crystal & symmetry & case & theory & remark & result \\
\hline
Cu2SiSeTe2 & Cmc21 & (010) surface, 10.5 Å film & HSEsol & - & E_vac − E_VBM 5.30 eV \\
In2AlGaSe4 & P1 & - & LDA & doubtful: it includes the strain energy of another functional's geometry & ΔEf -0.53 eV atom⁻¹ \\
WMoSTe3 & Cm & iodine replacing tellurium (ITe) (site 1 of 3), 1 in 12 & rVV10 & doubtful: it relaxed to a cell whose proportions differ from the given one's by over 8% & substitution energy E_sub 0.32 eV \\
MgZn3SeTe3 & Cm & - & r²SCAN & - & calculated largest eigenvalue gap in the neighborhood of the Fermi level 1.552 eV; calculated HOMO-LUMO gap 1.552 eV \\
Zn2WMoN4 & P-6m2 & - & PET-OMat-S (machine-learned potential) & - & ΔEf -0.30 eV atom⁻¹ \\
BaSc2Ni9 & R-3m & - & GGA-PBEsol & - & average DOS within approximately ±0.4 eV of the Fermi level 1.070 states/eV per atom; spin polarization ratio near the Fermi energy -3.58 %; shear modulus (VRH average) 52.35 GPa; Hill-averaged Young's modulus 139.9 GPa; second-order elastic constant C11 210.1 GPa; second-order elastic constant C12 112.9 GPa \\
(100) ScZr2In3 surface & Cmmm & 8.8 Å film & vdW-DF-cx & - & work function φ 3.95 eV \\
karelianite (vanadium trioxide) & - & tin replacing vanadium (Sn(V)), 1 in 16 & GGA-PBEsol & doubtful & average DOS within approximately ±0.4 eV of the Fermi level 0.570 states/eV per atom; spin polarization ratio near the Fermi energy 26.62 %; net spin magnetization integrated over the cell 16.09 μB; largest on-site spin moment 1.118 μB \\